DFT results

## Si(001)-(2×1) surface terminated with hydrogen except at the reaction site, band of the symmetric Si-H stretch of SiH3 bonded to Ge (one mode per cell) at the reacting site after the step SiH3Cl(g) → SiH3* + Cl* (at neighbouring atoms of two dimers in one row (bare Ge and bare Ge)), 2.4 nm² supercell
DFT-PBEsol results
remark: not checked against measurements; the product may have lower forms; rough, from few k-points
per-cell infrared absorption intensity summed over x and y in the surface plane: 42 km/mol

## low-cristobalite SiO₂(101) (single-silanol coverage: 4.9 nm⁻²), band of the Si-O stretch of OH bonded to Hf and Si (mixed with the motion of the slab's own bonds; one mode per cell) at the reacting site before the step Hf-O-H* + ZrCl4 → Hf-O-ZrCl3* + HCl (earlier: HfCl4 binds at O-H and loses Cl as HCl, then H2O replaces the grafted group's Cl with OH, releasing HCl (three times)), 1.6 nm² supercell
r2SCAN+rVV10 results
remark: not checked against measurements
surface-normal component of the infrared intensity per cell: 24 km/mol